DFT results

monoclinic B$_{2}$HgO$_{4}$ (P2$_{1}$/c, #14) was studied in r2SCAN+rVV10, where its net moment equals 0.00 μB per atom. Within a test of r2SCAN+U's magnetic order (no splitting calculated), MnFeO(PO4) (C2/c) is found to have a mean altermagnetic splitting in HSE06 of 0.000 eV. rhombohedral AlCrO$_{3}$ (R$\bar{3}$, #148) was studied in r2SCAN+U, where its largest atomic moment equals 2.41 μB, its magnetisation equals 0.00 T and its lead of parallel spins over the best other order equals -76 meV per magnetic atom. MoO2 (C2/m) was studied in r2SCAN+U, where its net moment equals 0.67 μB per atom.